Compound; Case; Functional; d_min(Mn-Rh) [Å]; Q_Bader of solute Mn [e]; Increase in normal expansion over the pure, solute-free grain boundary [Å]; Magnetic moment of the Mn solute [μB]
Mn-doped Σ3 (111)[11̄0] coherent twin grain boundary of fcc Rh; substituted for Rh, areal solute concentration 3.2 atoms/nm²; DFT-r2SCAN; 2.68; 0.90; 0.00; 3.67